Task: estimate the DFT-r2SCAN result for Zr4Au2C3 (space group P-3m1).
Answer: shear modulus 93 GPa and Young's modulus 236 GPa

Task: estimate the DFT-r2SCAN result for TiGd3O6 (space group Ia-3).
Answer: bulk modulus 146 GPa

Q: What does DFT-r2SCAN give for Zn2SiO4 (space group Fd-3m)?
A: The bulk modulus is 211 GPa.

Task: estimate the DFT-r2SCAN result for the (01-15) surface of Zr5Hf2B4N4 (space group R-3m).
Answer: work function 3.24 eV